Calculated properties

According to HSE06 on r²SCAN geometries, a Zn atom (bonded to 4 O at 1.88 to 2.10 Å) (the lower in coupling of 2 such) in non-crystalline Ga-Zn oxide of metal composition Ga:Zn = 1:5 (defect-free, quenched sample 5) (remark: such values missed their lab check; a learned potential made the glass) has a ⁶⁷Zn C_Q of -34.6 MHz.
At the LAK on r²SCAN geometries level, a Zn atom (bonded to 4 O; 2.94 Å from the defect) at interstitial H (charge +1; as a hydroxyl; nearest metals Zn at 2.3 Å, Zn at 2.5 Å, Zn at 2.5 Å, In at 2.6 Å and Zn at 2.7 Å) in non-crystalline In-Zn oxide of metal composition In:Zn = 1:2 (remark: such values missed their lab check; a learned potential made the glass; the sign means little, as η is near 1) shows a ⁶⁷Zn C_Q of 16.4 MHz.